When SiH2Cl adsorbed at 2.9 PF3 nm⁻² precoverage on the Ni-terminated δ-Ni2Si(100) surface (axes b<a<c) (cell cross-section 1.05 nm^2) is calculated with rev-vdW-DF2 (remark: the layer rearranges into a higher form than its reference, and a lower one may exist), the shortest Si–Ni bond length between adsorbate and surface is 2.22 Å, the minimum Si-Si bond length between adsorbate and surface is 2.92 Å, the shortest H–Ni bond length between adsorbate and surface is 1.64 Å, the longest Si-H bond length in the adsorbate is 1.66 Å and the Si-Cl bond length of the adsorbed species is 2.07 Å.